Q: What does r2SCAN give for Zr2Au in I4/mmm?
A: The ρ is 9.93 g/cm^3, the E_hull (compound itself excluded from the hull) is -2 meV/atom, the cohesive energy is 5.39 eV per atom and the density of states at the Fermi energy is 0.42 per eV per atom.

Q: What does r2SCAN give for B2 nickel monosilicide in Pm-3m?
A: The energy width of the hyperbolic regime is 0.00 eV, the chroma C* is 17, the CIELAB L* is 85.1, the redness (a*) is -2, the CIELAB yellow-blue coordinate b* is 17 and the lowest principal plasma energy is 5.88 eV.

Task: estimate the r2SCAN result for the ZnZrN2 (100) surface in Pna21.
Answer: surface energy γ 1.60 J/m2

Task: estimate the r2SCAN result for Zr3SiO8 in I-42m.
Answer: ρ 5.53 g/cm^3, E_hull (compound itself excluded from the hull) 47 meV/atom and cohesive energy 7.24 eV per atom